{"compound": "CoCuAl2", "space_group": "P4/mmm", "system": "(110) surface, 6.1 Å film", "method": "vdW-DF-cx", "density of states within about 0.2 eV of the Fermi energy [states/eV per atom]": 0.580, "degree of spin polarisation around EF [%]": -8.08}
{"compound": "epsilon-AuSn2", "system": "(100)-oriented surface, film thickness 3.5 Å", "method": "LDA", "density of states within about 0.2 eV of the Fermi energy [states/eV per atom]": 0.479}
{"compound": "PbGa2GeTe2", "space_group": "C2/m", "system": "two-dimensional structure, 2L", "method": "rev-vdW-DF2", "density of states within about 0.2 eV of the Fermi energy [states/eV per atom]": 0.079}
{"compound": "L11 PtPd", "space_group": "R-3m", "system": "(11-20)-oriented surface, film thickness 7.0 Å", "method": "r²SCAN", "density of states within about 0.2 eV of the Fermi energy [states/eV per atom]": 1.717}